Simulation summary

| crystal | symmetry | system | functional | result |
|---|---|---|---|---|
| Cd2MgCl6 | C2/m, No. 12 | 2D form, 2 layers thick | HSEsol | electron affinity 3.60 eV |
| Po3Bi2 | R-3m, No. 166 | - | TASK | hole mass (harmonic mean over directions) 0.071 m_e |